Simulation summary

Br6 Tl2 V1 in C2/m; r2SCAN+U+rVV10; theoretical E_gap: 0.6 eV
Au1 Ba1 Se3 Y1 in P2_1/m; hybrid DFT (HSE06); theoretical minimum direct energy gap: 1.26 eV; theoretical band gap including spin-orbit coupling: 1.17 eV; theoretical direct band gap with SOC: 1.22 eV
K3IBrCl in P21/m; r2SCAN+rVV10 shifted to the HSE06 gap; static refractive index n(0): 1.63; high-frequency relative permittivity: 2.67; index of refraction at 589 nm: 1.66; double refraction at long wavelengths: 0.002; refractive-index anisotropy at 589 nm: 0.002; Abbe value: 34
Mg1 O6 Ru2 in P4_2/mnm; DFT (r2SCAN); incompressibility: 203 GPa
CaI2·6H2O in P321; r2SCAN+rVV10; volume per atom: 12 Å³ per atom
Bi1 Ca3 Mn4 O12 in Pm; hybrid DFT (HSE06); theoretical bandgap Eg for a single spin orientation: 3.32 eV
Ag1 Sc2 Y1 in P4mm; DFT (r2SCAN); maximum ρλ over the transport axes: 37.4 ×10⁻¹⁶ Ω m²; degree of transport spin polarisation: -19 %
SrMgAl in C2/m; DFT (r2SCAN); interband ε2 at 0.5 eV: 38; interband ε2 at 0.75 eV: 36; interband ε2 at 1 eV: 29; interband ε2 at 1.25 eV: 28; interband ε2 at 1.5 eV: 25; interband ε2 at 2 eV: 18
As2 Cl1 O10 Pr5 in C2/m; DFT (r2SCAN); energy separation ΔE to the next valence band: 0.17 eV
C15H13ClN2O2 in Cc; r2SCAN+rVV10; nearest-neighbour H–O distance: 0.99 angstrom; nearest-neighbour H–N distance: 1.02 angstrom; nearest-neighbour C–H distance: 1.08 angstrom; nearest-neighbour C–O distance: 1.25 angstrom; nearest-neighbour C–N distance: 1.29 angstrom; C–C nearest-neighbor distance: 1.38 angstrom
ScNi2Sn3 in I4/mmm, 119Sn Mössbauer spectrum; DFT (r2SCAN); ⟨δ⟩ relative to CaSnO3 or SnO2: 1.82 mm/s
Cl4 Cs1 Mn1 Tl1 in P2_1/m; r2SCAN+U+rVV10; Curie–Weiss temperature: -4.2 K
Sc1 Se3 U1 in Cmcm; DFT (r2SCAN); Bader volume averaged over Sc sites: 10.8 Å³; Bader volume averaged over U sites: 21.7 Å³; Bader volume averaged over Se sites: 29.7 Å³
Ag3 Ni2 O6 Rh1 in C2/m; r2SCAN+U; site-projected magnetic moment of Ni: 1.51 Bohr magnetons; site-projected magnetic moment of Rh: -0.53 Bohr magnetons
Al2 Se2 Te2 Zn1 in C2; r2SCAN+rVV10; CBM effective mass: 0.26 m0
Ba2 Cu3 Pd1 in Fmmm; DFT (r2SCAN) (remark: metallic, and in good metals electrons carry most of the heat); bulk/shear modulus ratio: 2.20; P-wave velocity VP: 3.48 km/s; transverse sound velocity: 1.85 km/s; vm: 2.07 km/s; Debye temp.: 212 K; minimum lattice thermal conductivity: 0.47 W/(m·K)
Mg3CdCl8 in R-3m; r2SCAN+rVV10; cadmium 4d occupation number per atom: 10; centroid of the occupied Cd 4d PDOS (E_VBM = 0): -6.43 eV; chlorine 3p occupation number per atom: 5.7; centroid of the occupied Cl 3p PDOS (E_VBM = 0): -1.58 eV
Ba2RuRhSi2 in P-4m2; r2SCAN+rVV10; K: 23.5 GPa
Sr3PbNiO6 in R-3c; r2SCAN+U; lead 6s occupation number per atom: 1.0; centroid of the occupied Pb 6s PDOS (E_VBM = 0): -7.37 eV; lead 6p occupation number per atom: 1.0; centroid of the occupied Pb 6p PDOS (E_VBM = 0): -3.48 eV; nickel 3d occupation number per atom: 8.2; centroid of the occupied Ni 3d PDOS (E_VBM = 0): -2.62 eV
CsSbCl4F2 in P42/m; r2SCAN+rVV10 shifted to the HSE06 gap; static refractive index n(0): 1.58; high-frequency relative permittivity: 2.49; index of refraction at 589 nm: 1.60; double refraction at long wavelengths: 0.054; refractive-index anisotropy at 589 nm: 0.060; Abbe value: 34
C10H14ClMnN5O5 in P-1; r2SCAN+rVV10 shifted to the HSE06 gap; n (λ = 589 nm, E nearly ⊥ bc): 1.58; refractive index (589 nm, 41° from c): 1.87; refractive index at 589 nm in a direction 18° from the b axis: 2.45
Ca2 Li2 O10 Ta3 in I4/mmm; DFT (r2SCAN); electric field gradient Vzz at Li: 0.25 ×10²¹ V/m²; EFG asymmetry parameter η at the Li site: 0.00; magnitude of the Li quadrupole coupling constant: 0.237 MHz; highest ν_NQR(Li): 0.119 MHz; electric field gradient Vzz at Ca: 0.48 ×10²¹ V/m²; EFG asymmetry parameter η at the Ca site: 0.00
Cu4 Ge3 Sn1 Sr2 in P-4m2; DFT (r2SCAN); incompressibility: 77 GPa
F16 H4 Mg1 Sb2 in P-1; r2SCAN+rVV10; fluorine 2p occupation number per atom: 5.6; centroid of the occupied F 2p PDOS (E_VBM = 0): -1.57 eV